Ru2IrCo2 (R3m) was studied in SOGGA11, where its average DOS within approximately ±0.4 eV of the Fermi level equals 1.394 states/eV per atom, its spin polarisation in the vicinity of the Fermi level equals -4.62 % and its maximum atom-resolved spin moment equals 0.986 μB. Within r²SCAN+SOC, a neutral tungsten vacancy (site 2 of 3) in Al2W3Ti3C4 (P3m1, trigonal) (48-atom cell) is found to have an average DOS within approximately ±0.4 eV of the Fermi level of 0.398 states/eV per atom. Within LDA+SOC, CoPtO3 (Cmmm) is found to have an average DOS within approximately ±0.4 eV of the Fermi level of 0.657 states/eV per atom, a maximum atom-resolved spin moment of 2.435 μB and a largest absolute orbital contribution to an atom's magnetic moment of 0.253 μB. Gallium replacing zinc in Zn2Ni3Ba (P6/mmm, hexagonal) (25% Ga) was studied in WC, where its average DOS within approximately ±0.4 eV of the Fermi level equals 0.497 states/eV per atom. A neutral molybdenum-on-tungsten antisite in ordered CrW0.5Mo0.5C2 (Pmm2, orthorhombic) (32-atom cell) was studied in HSE06, where its average DOS within approximately ±0.4 eV of the Fermi level equals 0.195 states/eV per atom. Silicon replacing vanadium in D022 Al3V (I4/mmm, tetragonal) (1 in 9) was studied in rev-vdW-DF2, where its average DOS within approximately ±0.4 eV of the Fermi level equals 0.451 states/eV per atom. Within PBEsol, yttrium replacing tungsten in triclinic WCuO4 (1 in 4) (remark: not the ground state; doubtful: the moment doesn't fit the electron count, so bands are partly filled on this k-mesh) is found to have an average DOS within approximately ±0.4 eV of the Fermi level of 0.295 states/eV per atom, a spin polarisation in the vicinity of the Fermi level of -11.41 %, a M_tot per cell of 2.221 μB and a maximum atom-resolved spin moment of 0.745 μB. Nb3S (C2) was studied in r2SCAN, where its average DOS within approximately ±0.4 eV of the Fermi level equals 0.582 states/eV per atom.